1. α-cristobalite SiO₂(101) at a coverage of 4.9 NH₂ nm⁻², band of the antisymmetric Si-C stretch of CH3 bonded to Si (mixed with the rock of CH3 bonded to Si; motion of the slab's own bonds; the lower in wavenumber of 2 such; one mode per cell) at the reacting site after the step N-H* + SiMe3(NMe2) → N-SiMe3* + HNMe2, slab model with a cell area of 1.6 nm²: rev-vdW-DF2 (remark: such values missed their lab check in r2SCAN+rVV10; one of several forms of this termination; the product may have lower forms; less sure, as it couples to atoms that were held) harmonic frequency 666 cm^-1
2. bare Ru(0001), HfI4 adsorbed on a full inhibitor layer of acetylacetone (enol) (bound by Hacac → C5H7O2* + ½ H2; 2.5 per nm²), less one molecule per cell,, 1.57 nm² cell: optB88-vdW//r²SCAN+rVV10 (remark: not checked against measurements) E_ads of the molecule (negative = bound) -1.89 eV